DFT results

Crystal	Case	Method	Remark	Result
gaseous HfEtCl2⁺	singlet, rearranged, cation of: dichloro(ethyl)hafnium	ωB97X-D3(BJ)	-	minimum interatomic separation between Hf and C 2.117 Å; minimum interatomic separation between Hf and Cl 2.277 Å
aqueous cleavage of the Si-Si bond of Si(OSiH3)(SiH3)(OH)-SiH3 (a cluster model of silicon with oxygen) by water	model with 3 extra explicit waters, reacting associatively in pure water	ωB97M-V/SMD//B3LYP-D4	this method missed its lab check	electronic energy of the post-reactive complex measured from the reactants at infinite separation -143.6 kJ mol⁻¹
gas-phase reaction SnH3(NEtMe) → SnH4 + MeN=CHMe	-	r2SCAN-D4//PBE0-D3(BJ)	not checked against measurements	enthalpy of activation at 298 K (one step) 228.9 kJ mol⁻¹
gaseous Ru(CO)2(PH3)	name: dicarbonyl(phosphine)ruthenium	ωB97M-V//ωB97X-D3(BJ)	-	lowest-energy spin multiplicity 1
gas-phase dissociative electron attachment e⁻ + W(SiMe3)F5 → WF5⁻ + SiMe3	-	PBE0-D3(BJ)//ωB97X-D3(BJ)	not checked against measurements	thermodynamic energy threshold E_thr at 0 K -0.35 eV
gaseous bis(tert-butylamino)silane (SiH2(NHtBu)2)	Si atom (bonded to 2 H and 2 N), molecule in isolation	r2SCAN ΔSCF on r2SCAN+rVV10 geometries	-	Si 2p3/2 core-electron binding energy (CEBE) relative to vacuum after calibration to a single measured line 106.27 eV; ΔBE(Si 2p3/2) vs. gas-phase SiH4 (reference Si bonded to 4 H) -0.83 eV; initial-state contribution to the Si 2p3/2 core-level shift relative to Si bonded to 4 H in gas-phase SiH4 -0.30 eV; final-state contribution to the Si 2p3/2 core-level shift relative to Si bonded to 4 H in gas-phase SiH4 -0.53 eV
interstitial H in amorphous In-Ga-Zn oxide (In:Ga:Zn = 2:1:1)	mean over sites	HSE06 hybrid DFT	a learned potential made the glass; probably too shallow; leaves out levels buried in the valence band, so may be too shallow	position of the filled H Kohn–Sham state relative to the CBM at charge -1 -1.87 eV
a C dangling bond (backed by three Si) near the interface of SiO2 on the polar faces of 4H-SiC (model 3)	0.9 Å into the 4H-SiC from interface 2, the C face, (000-1), of 4H-SiC against SiO2, Fermi level at the VBM of 4H-SiC, against H2 molecules	r2SCAN meta-GGA	one site in one model; not checked against measurements	E^f (q = 0), H-passivated site as reference 2.07 eV; E^f (q = -1), H-passivated site as reference 3.39 eV